compound, system, method, remark, result
cleavage of Rh(CH2CHCH2)(CO)2* into Rh(CO)2* and CH2CHCH2* on MnP-type RhSi(011) terminated by Si (axis convention b < a < c), -, harmonic transition-state theory on optB88-vdW//rev-vdW-DF2, the same calculation in rev-vdW-DF2 missed its lab check on barriers, "log₁₀ of the forward rate constant k_f (s⁻¹) at 200 °C 13.0; log₁₀ of the forward rate constant k_f (s⁻¹) at 300 °C 13.1; log₁₀ of the forward rate constant k_f (s⁻¹) at 400 °C 13.1; log10 of the reverse rate coefficient in s⁻¹ per surface site at 300 °C, for unit coverages of the reacting species 6.6; log10 of the reactive sticking probability at 300 °C 0.0"
the reaction CH3CH2CH2CH2* → CH3CH2CH2CH* + H* on Rh(111), -, harmonic transition-state theory on RPBE//rev-vdW-DF2, -, "log₁₀ of the forward rate constant k_f (s⁻¹) at 200 °C 10.6; log₁₀ of the forward rate constant k_f (s⁻¹) at 300 °C 11.1; log₁₀ of the forward rate constant k_f (s⁻¹) at 400 °C 11.4; log10 of the reverse rate coefficient in s⁻¹ per surface site at 300 °C, for unit coverages of the reacting species 7.5"
dissociation of adsorbed NH2 into NH* and H* on Al-terminated θ-CuAl2(001), -, harmonic transition-state theory on r2SCAN+rVV10//rev-vdW-DF2, the same calculation in rev-vdW-DF2 missed its lab check on barriers, "log₁₀ of the forward rate constant k_f (s⁻¹) at 200 °C 0.2; log₁₀ of the forward rate constant k_f (s⁻¹) at 300 °C 2.5; log₁₀ of the forward rate constant k_f (s⁻¹) at 400 °C 4.1; log10 of the reverse rate coefficient in s⁻¹ per surface site at 300 °C, for unit coverages of the reacting species 1.0"
the reaction CH2CNHCH* → CH2CNHC* + H* on Co(0001), -, harmonic transition-state theory on rev-vdW-DF2, this method missed its lab check on barriers, "log₁₀ of the forward rate constant k_f (s⁻¹) at 200 °C 8.0; log₁₀ of the forward rate constant k_f (s⁻¹) at 300 °C 8.9; log₁₀ of the forward rate constant k_f (s⁻¹) at 400 °C 9.5; log10 of the reverse rate coefficient in s⁻¹ per surface site at 300 °C, for unit coverages of the reacting species 8.1"
elementary step CNH2* + * → CNH* + H* on Cu(111), -, harmonic transition-state theory on rev-vdW-DF2, this method missed its lab check on barriers, "log₁₀ of the forward rate constant k_f (s⁻¹) at 200 °C -0.8; log₁₀ of the forward rate constant k_f (s⁻¹) at 300 °C 1.6; log₁₀ of the forward rate constant k_f (s⁻¹) at 400 °C 3.4; log10 of the reverse rate coefficient in s⁻¹ per surface site at 300 °C, for unit coverages of the reacting species 0.1"
dissociation step Al(CH3CH(CH2)CH3)2F(ad) → Al(CH3CH(CH2)CH3)2(ad) + F(ad) on the Al-terminated γ-TiAl(110) slab, -, harmonic transition-state theory on optB88-vdW//rev-vdW-DF2, the same calculation in rev-vdW-DF2 missed its lab check on barriers, "log₁₀ of the forward rate constant k_f (s⁻¹) at 200 °C 6.8; log₁₀ of the forward rate constant k_f (s⁻¹) at 300 °C 7.9; log₁₀ of the forward rate constant k_f (s⁻¹) at 400 °C 8.7; log10 of the reverse rate coefficient in s⁻¹ per surface site at 300 °C, for unit coverages of the reacting species 11.2; log10 of the reactive sticking probability at 300 °C 0.0"
reaction Mo(CH2CHCH2)Cp(CO)2* → Mo(cyclo[CCHCHCHCH])(CH2CHCH2)(CO)2* + H* on Mo(110) precovered with 1.1 (Cp) per nm², periodic surface cell of 1.75 square nanometres, harmonic transition-state theory on rev-vdW-DF2, "this method missed its lab check on clean surfaces' barriers; it may split as it lands; may be too fast, as any rise to the separated fragments isn't counted", log₁₀ of the forward rate constant k_f (s⁻¹) at 200 °C 5.3; log₁₀ of the forward rate constant k_f (s⁻¹) at 300 °C 6.6; log₁₀ of the forward rate constant k_f (s⁻¹) at 400 °C 7.5
Ti(CH3)2* + H* reaction yielding Ti(CH3)* + CH4* on the Si-terminated (021) face of TiSi2 in the C49 structure (axis convention a < c < b), -, harmonic transition-state theory on optB88-vdW//rev-vdW-DF2, "the same calculation in rev-vdW-DF2 missed its lab check on barriers; a bond is so stretched that an adsorbate may be little more than its pieces; the barrier may be far too high, as the path may not begin at the reactant's lowest pose; the path may not begin at the reactant's pose", "log10 k_fwd (s⁻¹ per site, unit coverages) at 200 °C 2.2; log10 k_fwd (s⁻¹ per site, unit coverages) at 300 °C 4.3; log10 k_fwd (s⁻¹ per site, unit coverages) at 400 °C 5.7"
Ta(CH3O)2(ads) → Ta(CH3O)(ads) + CH3O(ads) on TaSi2(10-12) with Si termination, -, harmonic transition-state theory on RPBE//rev-vdW-DF2, -, "log₁₀ of the forward rate constant k_f (s⁻¹) at 200 °C 12.6; log₁₀ of the forward rate constant k_f (s⁻¹) at 300 °C 12.7; log₁₀ of the forward rate constant k_f (s⁻¹) at 400 °C 12.7; log10 of the reverse rate coefficient in s⁻¹ per surface site at 300 °C, for unit coverages of the reacting species 11.2"
SiHCl* → SiH* + Cl* on Ru/Si-terminated RuSi(110) with the CsCl structure, -, harmonic transition-state theory on optB88-vdW//rev-vdW-DF2, the same calculation in rev-vdW-DF2 missed its lab check on barriers; the saddle has no imaginary mode on a rigid slab, "log₁₀ of the forward rate constant k_f (s⁻¹) at 200 °C 6.2; log₁₀ of the forward rate constant k_f (s⁻¹) at 300 °C 7.3; log₁₀ of the forward rate constant k_f (s⁻¹) at 400 °C 8.1; log10 of the reverse rate coefficient in s⁻¹ per surface site at 300 °C, for unit coverages of the reacting species 12.3"
Pt(CH3)* + H* → Pt* + CH4* on Pt(111), -, harmonic transition-state theory on rev-vdW-DF2, "this method missed its lab check on barriers; the saddle is only one stage's, and another may be higher; DFT didn't follow the whole path", "log10 k_fwd (s⁻¹ per site, unit coverages) at 200 °C 7.8; log10 k_fwd (s⁻¹ per site, unit coverages) at 300 °C 8.8; log10 k_fwd (s⁻¹ per site, unit coverages) at 400 °C 9.5; log10 of the reverse rate coefficient in s⁻¹ per surface site at 300 °C, for unit coverages of the reacting species 11.2"
the reaction CH3CC* → CH2CC* + H* on N-terminated ε-TaN(10-11), -, harmonic transition-state theory on optB88-vdW//rev-vdW-DF2, the same calculation in rev-vdW-DF2 missed its lab check on barriers, "log₁₀ of the forward rate constant k_f (s⁻¹) at 200 °C 8.5; log₁₀ of the forward rate constant k_f (s⁻¹) at 300 °C 9.3; log₁₀ of the forward rate constant k_f (s⁻¹) at 400 °C 9.9; log10 of the reverse rate coefficient in s⁻¹ per surface site at 300 °C, for unit coverages of the reacting species 1.3"
elementary step CH3N(CH2)NH2* + * → CH3N(CH)NH2* + H* on W(110), -, harmonic transition-state theory on rev-vdW-DF2, this method missed its lab check on barriers, "log₁₀ of the forward rate constant k_f (s⁻¹) at 200 °C 9.8; log₁₀ of the forward rate constant k_f (s⁻¹) at 300 °C 10.4; log₁₀ of the forward rate constant k_f (s⁻¹) at 400 °C 10.9; log10 of the reverse rate coefficient in s⁻¹ per surface site at 300 °C, for unit coverages of the reacting species 3.1"
the reaction AlH2* → AlH* + H* on Ru(0001), -, harmonic transition-state theory on optB88-vdW//rev-vdW-DF2, the same calculation in rev-vdW-DF2 missed its lab check on barriers, "log₁₀ of the forward rate constant k_f (s⁻¹) at 200 °C 13.0; log₁₀ of the forward rate constant k_f (s⁻¹) at 300 °C 13.1; log₁₀ of the forward rate constant k_f (s⁻¹) at 400 °C 13.1; log10 of the reverse rate coefficient in s⁻¹ per surface site at 300 °C, for unit coverages of the reacting species 13.0"
reaction Mo((CH3)3CN)2(N(CH3)2)2* → Mo((CH3)3CN)2(N(CH3)2)* + N(CH3)2* on Si-terminated Mo3Si(110), -, harmonic transition-state theory on RPBE//rev-vdW-DF2, "the barrier may be far too high, as the path may not begin at the reactant's lowest pose; the reactant is unbound in this method, so this means little", log₁₀ of the forward rate constant k_f (s⁻¹) at 200 °C 6.9; log₁₀ of the forward rate constant k_f (s⁻¹) at 300 °C 8.0; log₁₀ of the forward rate constant k_f (s⁻¹) at 400 °C 8.8
*CH3C(C)CH2 → *CH2C(C)CH2 + *H on Al3Ta(110) (Al-terminated), -, harmonic transition-state theory on rev-vdW-DF2, this method missed its lab check on barriers, "log₁₀ of the forward rate constant k_f (s⁻¹) at 200 °C 0.6; log₁₀ of the forward rate constant k_f (s⁻¹) at 300 °C 2.8; log₁₀ of the forward rate constant k_f (s⁻¹) at 400 °C 4.4; log10 of the reverse rate coefficient in s⁻¹ per surface site at 300 °C, for unit coverages of the reacting species 6.1"
the reaction CNH2* → NH2* + C* on Al/Ir-terminated IrAl(110), -, harmonic transition-state theory on RPBE//rev-vdW-DF2, the surface itself rearranges, "log₁₀ of the forward rate constant k_f (s⁻¹) at 200 °C -4.4; log₁₀ of the forward rate constant k_f (s⁻¹) at 300 °C -1.3; log₁₀ of the forward rate constant k_f (s⁻¹) at 400 °C 0.8; log10 of the reverse rate coefficient in s⁻¹ per surface site at 300 °C, for unit coverages of the reacting species 10.4"
reaction AlH3(N(CH3)3)* → AlH2(N(CH3)3)* + H* on Al-terminated RuAl(100) precovered with 1.9 tmm per nm², "1.07 nm² cell, tmm: trimethylenemethane", harmonic transition-state theory on RPBE//rev-vdW-DF2, "may be too fast, as any rise to the separated fragments isn't counted", "log₁₀ of the forward rate constant k_f (s⁻¹) at 200 °C 2.0; log₁₀ of the forward rate constant k_f (s⁻¹) at 300 °C 3.9; log₁₀ of the forward rate constant k_f (s⁻¹) at 400 °C 5.3; log10 of the reactive sticking coefficient at 300 °C, neglecting site blocking by the layer -5.7"
the reaction CH3CH(CH3)NCH* → CH3CH(CH2)NCH* + H* on Al/Co-terminated CoAl(110), -, harmonic transition-state theory on rev-vdW-DF2, this method missed its lab check on barriers, "log₁₀ of the forward rate constant k_f (s⁻¹) at 200 °C 4.4; log₁₀ of the forward rate constant k_f (s⁻¹) at 300 °C 5.8; log₁₀ of the forward rate constant k_f (s⁻¹) at 400 °C 6.8; log10 of the reverse rate coefficient in s⁻¹ per surface site at 300 °C, for unit coverages of the reacting species 4.0"
the reaction MoOBr2* → MoOBr* + Br* on Mo/N-terminated β-Mo2N(001), -, harmonic transition-state theory on RPBE//rev-vdW-DF2, -, "log₁₀ of the forward rate constant k_f (s⁻¹) at 200 °C 8.4; log₁₀ of the forward rate constant k_f (s⁻¹) at 300 °C 9.2; log₁₀ of the forward rate constant k_f (s⁻¹) at 400 °C 9.7; log10 of the reverse rate coefficient in s⁻¹ per surface site at 300 °C, for unit coverages of the reacting species 2.0"
elementary step H2* + F* → HF* + H* on RhAl(110) with mixed Al/Rh termination, -, harmonic transition-state theory on rev-vdW-DF2, this method missed its lab check on barriers, "log10 k_fwd (s⁻¹ per site, unit coverages) at 200 °C 5.5; log10 k_fwd (s⁻¹ per site, unit coverages) at 300 °C 6.8; log10 k_fwd (s⁻¹ per site, unit coverages) at 400 °C 7.7; log10 of the reverse rate coefficient in s⁻¹ per surface site at 300 °C, for unit coverages of the reacting species 11.8"
the reaction SiH2F2* → SiH2F* + F* on Ni-terminated δ-Ni2Si(100) (axes b < a < c), -, harmonic transition-state theory on rev-vdW-DF2, this method missed its lab check on barriers; it probably has a faster way to split, "log₁₀ of the forward rate constant k_f (s⁻¹) at 200 °C 2.4; log₁₀ of the forward rate constant k_f (s⁻¹) at 300 °C 4.1; log₁₀ of the forward rate constant k_f (s⁻¹) at 400 °C 5.4; log10 of the reverse rate coefficient in s⁻¹ per surface site at 300 °C, for unit coverages of the reacting species 7.8; log10 of the reactive sticking probability at 300 °C 0.0"
reaction CH3NCH2* → CH3NCH* + H* on Si-terminated ZrSi2(021) (axes c < a < b), -, harmonic transition-state theory on optB88-vdW//rev-vdW-DF2, the same calculation in rev-vdW-DF2 missed its lab check on barriers, "log₁₀ of the forward rate constant k_f (s⁻¹) at 200 °C 6.2; log₁₀ of the forward rate constant k_f (s⁻¹) at 300 °C 7.5; log₁₀ of the forward rate constant k_f (s⁻¹) at 400 °C 8.4; log10 of the reverse rate coefficient in s⁻¹ per surface site at 300 °C, for unit coverages of the reacting species 3.0; log10 of the reactive sticking probability at 300 °C 0.0"
the reaction SiFI2* → SiI2* + F* on Si-terminated IrSi(011) (axes b < a < c), -, harmonic transition-state theory on RPBE//rev-vdW-DF2, -, "log₁₀ of the forward rate constant k_f (s⁻¹) at 200 °C 7.2; log₁₀ of the forward rate constant k_f (s⁻¹) at 300 °C 8.1; log₁₀ of the forward rate constant k_f (s⁻¹) at 400 °C 8.8; log10 of the reverse rate coefficient in s⁻¹ per surface site at 300 °C, for unit coverages of the reacting species 2.9"